formula  system  functional  remark  lg(A/s⁻¹) for the forward reaction of the adsorbed reactant, T = 250 °C  log10 k_fwd (k_fwd in s⁻¹, adsorbed reactant) at 250 °C
amorphous Si3N4, surface groups: 4.3 NH2/nm² + 4.3 NH/nm²  reaction [C6H5S]* + Mo(CO)6 → [C6H5S]Mo(CO)5* + CO at a full inhibitor layer of benzenethiol (bound by PhSH + NH2* → C6H5S* + NH3; 3.4 per nm²), less one molecule per cell,, 1.16 nm² surface unit cell, gas-phase pressure of 10 Pa  transition-state theory on r2SCAN+rVV10  not checked against measurements; from a constrained structure, not a true saddle; its edge-sharing tetrahedra may be unusually reactive; one patch of a glass that a learned potential made; the slab has a lower form; with estimated vibrations  11.8  -9.4